Calculated properties

With DD-RSH-CAM, we obtain for Ca$_3$VN$_3$ in Cmcm, No. 63 a computed smallest vertical gap relative to the band gap E$_g$, both from DD-RSH-CAM of 0.00 eV.

With DD-RSH-CAM with spin-orbit coupling, we obtain for Li3MoO4 in I-42m a computed smallest vertical gap relative to the band gap E$_g$, both from DD-RSH-CAM of 0.04 eV.

With DD-RSH-CAM with spin-orbit coupling, we obtain for ScSbS$_3$ in P2$_1$/m, No. 11 a computed smallest vertical gap relative to the band gap E$_g$, both from DD-RSH-CAM of 0.43 eV.

With DD-RSH-CAM with spin-orbit coupling, we obtain for monoclinic AlNbO4 in C2/m a computed smallest vertical gap relative to the band gap E$_g$, both from DD-RSH-CAM of 0.27 eV.

With DD-RSH-CAM with spin-orbit coupling, we obtain for MgZn$_3$Se$_4$ in I$\bar{4}$2m, No. 121 a computed smallest vertical gap relative to the band gap E$_g$, both from DD-RSH-CAM of 0.00 eV.

Calculations on orthorhombic MgGeN2 in Pna21 with DD-RSH-CAM with spin-orbit coupling yield a computed smallest vertical gap relative to the band gap E$_g$, both from DD-RSH-CAM of 0.00 eV.

Calculations on SrTiTeO$_6$ in P312, No. 149 with DD-RSH-CAM with spin-orbit coupling yield a computed smallest vertical gap relative to the band gap E$_g$, both from DD-RSH-CAM of 0.19 eV.

Calculations on Bi$_2$GeO$_5$ in Cmc2$_1$, No. 36 with DD-RSH-CAM with spin-orbit coupling yield a computed smallest vertical gap relative to the band gap E$_g$, both from DD-RSH-CAM of 0.08 eV.

Calculations on orthorhombic LaGaO$_3$ with DD-RSH-CAM with spin-orbit coupling yield a computed smallest vertical gap relative to the band gap E$_g$, both from DD-RSH-CAM of 0.06 eV.

Calculations on Ag$_2$GaAlTe$_4$ in I$\bar{4}$, No. 82 with DD-RSH-CAM with spin-orbit coupling yield a computed smallest vertical gap relative to the band gap E$_g$, both from DD-RSH-CAM of 0.00 eV.

With DD-RSH-CAM with spin-orbit coupling, we obtain for MgZnTeSe in R3m, No. 160 a computed smallest vertical gap relative to the band gap E$_g$, both from DD-RSH-CAM of 0.00 eV.

With DD-RSH-CAM with spin-orbit coupling, we obtain for CdSiAsP in I2$_1$2$_1$2$_1$, No. 24 a computed smallest vertical gap relative to the band gap E$_g$, both from DD-RSH-CAM of 0.00 eV.

With DD-RSH-CAM, we obtain for cubic K$_2$LiAlF$_6$ a computed smallest vertical gap relative to the band gap E$_g$, both from DD-RSH-CAM of 0.00 eV.

Calculations on scheelite-type YAsO$_4$ with DD-RSH-CAM with spin-orbit coupling yield a computed smallest vertical gap relative to the band gap E$_g$, both from DD-RSH-CAM of 0.00 eV.

Calculations on MgNiF$_6$ in Fm$\bar{3}$m, No. 225 with DD-RSH-CAM yield a computed smallest vertical gap relative to the band gap E$_g$, both from DD-RSH-CAM of 0.00 eV.

With DD-RSH-CAM with spin-orbit coupling, we obtain for chalcopyrite CdSiSb$_2$ a computed smallest vertical gap relative to the band gap E$_g$, both from DD-RSH-CAM of 0.00 eV.

Calculations on SrInAlTe4 in P4/nbm with DD-RSH-CAM with spin-orbit coupling yield a computed smallest vertical gap relative to the band gap E$_g$, both from DD-RSH-CAM of 0.18 eV.

With DD-RSH-CAM with spin-orbit coupling, we obtain for ZnTe in F-43m a computed smallest vertical gap relative to the band gap E$_g$, both from DD-RSH-CAM of 0.00 eV.

Calculations on Ge$_2$TeSe$_2$ in Cc, No. 9 with DD-RSH-CAM with spin-orbit coupling yield a computed smallest vertical gap relative to the band gap E$_g$, both from DD-RSH-CAM of 0.26 eV.

With DD-RSH-CAM with spin-orbit coupling, we obtain for CaZnTeS in R3m, No. 160 a computed smallest vertical gap relative to the band gap E$_g$, both from DD-RSH-CAM of 0.02 eV.

With DD-RSH-CAM with spin-orbit coupling, we obtain for SrCa2AlN3 in P21/c a computed smallest vertical gap relative to the band gap E$_g$, both from DD-RSH-CAM of 0.24 eV.

Calculations on FeSi-type OsSi with DD-RSH-CAM with spin-orbit coupling yield a computed smallest vertical gap relative to the band gap E$_g$, both from DD-RSH-CAM of 0.07 eV.

With DD-RSH-CAM with spin-orbit coupling, we obtain for Ag$_2$Ga$_2$TeS$_3$ in C2, No. 5 a computed smallest vertical gap relative to the band gap E$_g$, both from DD-RSH-CAM of 0.00 eV.

Calculations on CuMg2GaSe4 in I-42m with DD-RSH-CAM with spin-orbit coupling yield a computed smallest vertical gap relative to the band gap E$_g$, both from DD-RSH-CAM of 0.00 eV.